DD-PBE0 on HSE06 geometries run on m-HfO₂, Al–Li complex (Al_Hf–Liᵢ), charge +1, spin 1/2, about C1 symmetry, nucleus: O with 3 Hf at 2.05 to 2.12 Å, 4.93 Å from the atom with the most spin (remark: the sign means little, as η is near 1) finished: quadrupole coupling eQVzz/h of ¹⁷O = -0.65 MHz
r2SCAN on HSE06 geometries run on α-Al₂O₃ [R3̄c, #167], Ge–La complex (Ge_Al–La_Al), charge +2, spin 1/2, about C1 symmetry, nucleus: O with 4 Al at 1.84 to 1.98 Å, 2.74 Å from the atom with the most spin finished: quadrupole coupling eQVzz/h of ¹⁷O = 2.03 MHz, net spin on the atom (in its Voronoi cell) = 0.032 electrons
PBEsol on HSE06 geometries run on HfSiO₄ [I4₁/amd, #141], P–vacancy complex (P_Si–V_Si), charge 0, spin 1/2, about C1 symmetry, nucleus: O with 2 Hf at 1.94 to 1.97 Å, 2.5 Å from the atom with the most spin (remark: the sign means little, as η is near 1) finished: quadrupole coupling eQVzz/h of ¹⁷O = -0.48 MHz
r2SCAN on HSE06 geometries run on monoclinic ZrO2 [P21/c], La on Zr's site next to a vacancy of O, charge +2, spin 1/2, on the O site with 3 Zr at a mean 2.09 Å, about C1 symmetry, nucleus: O with 3 Zr at 2.04 to 2.16 Å, 2.77 Å from the atom with the most spin finished: quadrupole coupling eQVzz/h of ¹⁷O = -1.02 MHz, net spin on the atom (in its Voronoi cell) = 0.053 electrons